Calculated properties

- BiAuOTe in Cmme, No. 67, at a pressure of 4.5 GPa: r²SCAN wavenumber of the lowest-lying optical phonon at the Brillouin zone centre (negative if imaginary) 10.67 cm^-1
- Cs2SeCl4Br2 in I4/mmm, -1.5% biaxial strain in the (001) plane: GGA-PBEsol wavenumber of the lowest-lying optical phonon at the Brillouin zone centre (negative if imaginary) 38.86 cm^-1, ⟨ε_∞⟩ 3.874, orientationally averaged refractive index in the long-wavelength limit 1.968, extraordinary minus ordinary refractive index 0.114